Calculated properties

Crystal; Case; Theory; Remark; Isotropic hyperfine parameter a for ¹¹B [MHz]; b(¹¹B) (A∥ = a + 2b) [MHz]; ¹¹B quadrupolar coupling constant CQ [MHz]; ∫(ρ↑ − ρ↓) dV over the atom's Voronoi cell [electrons]
c-BN; pair made of interstitial H and interstitial H, charge +1, spin 1/2, about C3v symmetry, nucleus: B with 4 N at 1.51 to 1.61 Å and 1 H at 1.57 Å, 1.57 Å from the atom with the most spin, mean of 3 alike; DD-PBE0 on HSE06 geometries; this charge is never the stable one; 29.4; 1.29; -0.71; 0.007